Simulation summary

At the r2SCAN level, TmAgMo2O8 (space group P4/nnc) (no spin) shows an average volume per atom of 12.8 Å^3/atom. At the r2SCAN+rVV10 level, Sc₇As₂Te₂ (space group Imm2) shows an average volume per atom of 21.9 Å^3/atom.